Simulation summary

* orthorhombic Ba2Pd3P3 (Immm), constrained to the Ba2Pd3As3 lattice: r2SCAN mean nearest-neighbor separation 2.744 Å, P-site bond distance averaged over the first neighbor shell 2.586 Å